## WTiS4 (Cm)
GFN1-xTB (tight binding) results
remark: doubtful: it relaxed to a cell whose proportions differ from the given one's by over 8%
average volume per atom: 16.7 Å³ per atom